PBEsol predicts that MnS (Cmc21) (-0.5% uniaxial strain along [001]) has a net spin moment of 0.00 μB/atom.